| Formula | Symmetry | Case | Method | Remark | Result |
|---|---|---|---|---|---|
| Nb6Zr2VCr3 | Cmmm, orthorhombic | - | GGA-PBEsol | - | calculated density 8.090 g/cm3; mean nearest-neighbor separation 2.683 Å; cell parameter a 4.359 Å; cell length b 13.39 Å; c lattice constant 6.658 Å; mean V–neighbor distance (8 nearest neighbors) 2.840 Å |
| BaHfP2 | C2/m, monoclinic | - | r²SCAN | - | cell parameter a 6.866 Å; cell length b 3.965 Å; c lattice constant 7.575 Å; calculated density 6.383 g/cm3; mean nearest-neighbor separation 2.809 Å; mean P–neighbor distance (3 nearest neighbors) 2.686 Å |
| Pb3Sn2SeTe4 | I4/mmm, tetragonal | (001) slab, 15.8 Å thick film | DFT-LDA | - | electron affinity (EA) 4.09 eV |
| HfCoPdIn | F-43m, cubic | - | PBEsol+DMFT | - | largest lasting magnetic moment of any d shell in the paramagnetic regime 0.729 μB; largest instantaneous d-shell magnetic moment 1.527 μB |
| LaIrCoSi2 | I-4m2, tetragonal | neutral V_Co, 25-atom cell, μi = μi(pure element) | HSE | doubtful: it includes the strain energy of another functional's geometry | ΔEf 1.62 eV |
| Y5CuGa4 | P4/mmm, tetragonal | (110) slab, 4.9 Å thick film | r²SCAN | - | work function Φ 3.18 eV |
| ScInMnSe3 | Cmcm, orthorhombic | (110) slab, 3.7 Å thick film | GGA-PBEsol | not the ground state | work function Φ 4.35 eV |
| TaNb3Cr4B8 | Cm, monoclinic | - | GGA-PBEsol | - | cell volume per atom 9.7 Å³/atom |
| BaIrGa6 | P4/mmm, tetragonal | - | HSE03 | - | electronic DOS in a window of about ±0.4 eV centered on the Fermi energy 0.340 states/eV per atom |
| Zn2Ga2Al3 | C2/m | - | MACE-MPA-0 (machine-learned potential) | - | minimum optical phonon frequency ω_min at the Γ point (imaginary modes negative) 46.99 cm⁻¹ |
| BaCa2Au2 | I4/mmm, tetragonal | Cd_Au, 1 out of 10 | vdW-DF2 | doubtful: it includes the strain energy of another functional's geometry | energy of substitution 1.36 eV |
| SrRuPF | P4/nmm, tetragonal | (100) slab, 10.0 Å thick film | GGA-PBEsol | - | electronic DOS in a window of about ±0.2 eV centered on the Fermi energy 0.293 states/eV per atom |
| Cu6ZnGa | P-6m2, hexagonal | Pd_Cu (site 1 of 2), 1 out of 18 | r²SCAN | - | electronic DOS in a window of about ±0.4 eV centered on the Fermi energy 0.274 states/eV per atom |
| Zr2CS MAX phase | P63/mmc | (11-20) surface, 5.1 Å film | GGA-PBEsol | - | work function Φ 3.43 eV |
| FrCuO | Cmcm, orthorhombic | - | GGA-PBEsol | - | E_f -0.92 eV atom⁻¹ |
| BaNi2Si | P63/mmc, hexagonal | neutral V_Si, 32 atoms/cell | HSE | - | electronic DOS in a window of about ±0.4 eV centered on the Fermi energy 0.490 states/eV per atom |